DFT results

r2SCAN+rVV10 predicts that LaAt3 in Cmcm has an effective hole mass along the crystallographic c axis of 0.23 m_0, a hole effective mass along b of 1.3 m_0 and a mh* along a of 2.0 m_0.
r2SCAN+U predicts that Nb6Mn3O11 in P-3m1 has a mean Bader charge on manganese atoms of 1.51 e, a mean Bader charge on niobium atoms of 1.70 e and a mean Bader charge on oxygen atoms of -1.34 e.
r2SCAN meta-GGA predicts that SnAg4Ba2Ge3 in P-4m2 has an EFG tensor eigenvalue Vzz for Ba of 2.89 ×10²¹ V/m², an asymmetry parameter of the electric field gradient at Ba of 0.32, a Ba quadrupolar coupling constant CQ (absolute value) of 16.5 MHz, a highest-frequency Ba NQR line of 8.39 MHz, an EFG tensor eigenvalue Vzz for Sn of -17.7 ×10²¹ V/m² and an asymmetry parameter of the electric field gradient at Sn of 0.00.
r2SCAN meta-GGA gives Al4ScY5 in P4/mmm a bulk modulus K of 61 GPa.
r2SCAN meta-GGA gives Co3HfSc2 in P4/mmm a ρ × λ (worst axis) of 15.3 ×10⁻¹⁶ Ω m² and a charge-current spin polarization Pj of 61 %.
r2SCAN meta-GGA gives Sc2PbK2O6 in C2/m a mean K Bader volume of 19.1 Å³, a mean Pb Bader volume of 14.4 Å³, a mean Sc Bader volume of 8.6 Å³ and a mean O Bader volume of 16.0 Å³.
r2SCAN meta-GGA predicts that Ti6PdGaN2 in Fm-3m has a reflectance at a wavelength of 450 nm of 46 %, a reflectance at a wavelength of 550 nm of 59 %, a reflectance at a wavelength of 633 nm of 57 % and a reflectance at a wavelength of 650 nm of 57 %.
r2SCAN+U predicts that CuCa2SrF8 in P-1 has a volume magnetization μ0M of 0.070 T.
r2SCAN meta-GGA gives Rh3Zn2Ga in Cmmm a nearest-neighbour Rh–Ga distance of 2.55 angstrom and a nearest-neighbour Rh–Zn distance of 2.58 angstrom.
r2SCAN meta-GGA predicts that Zn3Sc2 in Cmcm has an ωp of 3.80 eV, a Fermi velocity vF (rms) of 4.15 ×10⁵ m/s, a product of resistivity and mean free path of 15.4 ×10⁻¹⁶ Ω m², a minimum plasma frequency of 1.65 eV, a largest principal value of ωp of 5.32 eV and a ρλ along the most favorable axis of 8.81 ×10⁻¹⁶ Ω m².
r2SCAN shifted to the HSE06 gap + SOC predicts that CaBi2O7B2 in Pnma has a refractive index along the a axis at 589 nm of 2.24, a refractive index along the b axis at 589 nm of 2.10 and a refractive index n in the crystallographic c direction at λ = 589 nm of 2.17.
r2SCAN+rVV10 predicts that Y2SrS4 in Cmcm has a mean Bader charge on strontium atoms of 1.55 e, a mean Bader charge on yttrium atoms of 2.03 e and a mean Bader charge on sulfur atoms of -1.40 e.
r2SCAN+U gives VIn2F4 in Pbam an atomic volume of 18.1 Å³ per atom.
r2SCAN+U predicts that Ce(SO4)(OH) in P21/c has a spin splitting between the valence band edges of 2.43 eV and a width of the fully spin-polarized energy window above the CBM of 0.75 eV.
r2SCAN meta-GGA predicts that Sn4Co4Sr3 in I-43m has a reflectance at a wavelength of 450 nm of 47 %, a reflectance at a wavelength of 550 nm of 47 %, a reflectance at a wavelength of 633 nm of 53 % and a reflectance at a wavelength of 650 nm of 54 %.
r2SCAN+rVV10 gives FeCrTe4 in P2/m an elastic constant C46 of 9.7 GPa.